{"formula": "amorphous Al2O3 between Mo(110) electrodes with 6.2 more O per nm²", "case": "interstitial C (in the electrode's outer plane; nearest its centre are C at 0.0 Å, Mo at 2.0 Å and Mo at 2.0 Å) in a stack", "xc": "PBEsol on r2SCAN geometries", "remark": "atoms' shifts narrowly missed their lab check; one small model of the interface; the stack has a lower, rebuilt form; includes a wider rearrangement of the stack", "initial-state Mo 3d BE shift due to the defect for the atom with the lower of 2 distinct values 2.0 Å from its center [eV]": -0.11, "defect-induced chemical shift of the molybdenum 3d binding energy (initial state, one atom, higher-valued of 2 environments at 2.0 Å from the defect centre) [eV]": -0.03, "initial-state contribution to the defect-induced Mo 3d binding-energy shift ΔEB, averaged over 3 atoms at a distance of 2.2 Å from the defect center [eV]": -0.06, "initial-state O 1s BE shift due to the defect for the atom with the lower of 2 distinct values 2.8 Å from its center [eV]": -0.40, "defect-induced chemical shift of the oxygen 1s binding energy (initial state, one atom, higher-valued of 2 environments at 2.8 Å from the defect centre) [eV]": -0.15, "initial-state O 1s binding energy shift due to the defect, for a single atom 3.3 Å from the defect centre [eV]": -0.29}